Simulation summary

When Cs2RbIrO6 (Fm-3m) (metal: Li, role: cathode) is calculated with r²SCAN, the mean discharge potential against lithium with a lower cut-off of 1.5 V is 2.26 V, the lithium storage capacity with a lower cutoff voltage of 1.5 V is 377 mAh/g and the volume change on Li uptake down to 1.5 V is 36 %. We ran r²SCAN+U on orthoferrite YbFO (No. 62) and found that its mean discharge potential against lithium with a lower cut-off of 1.5 V is 1.68 V, its lithium storage capacity with a lower cutoff voltage of 1.5 V is 218 mAh/g, its volume change on Li uptake down to 1.5 V is 45 % and its fraction of the capacity that full reduction of Fe could account for is 100 %. We ran r²SCAN+rVV10 on Pb(AsF6)F (No. 2) and found that its mean discharge potential against lithium with a lower cut-off of 1.5 V is 3.23 V, its lithium storage capacity with a lower cutoff voltage of 1.5 V is 452 mAh/g and its volume change on Li uptake down to 1.5 V is 45 %. When Ca4BiO(BO3)3 (No. 8) is calculated with r²SCAN, the mean discharge potential against lithium with a lower cut-off of 1.5 V is 2.17 V, the lithium storage capacity with a lower cutoff voltage of 1.5 V is 143 mAh/g and the volume change on Li uptake down to 1.5 V is 9 %.